First-principles data

C11b NbSi2, (001) slab, slab thickness = 12.3 Å / PBE / density of states within about 0.2 eV of the Fermi energy 0.359 states/eV per atom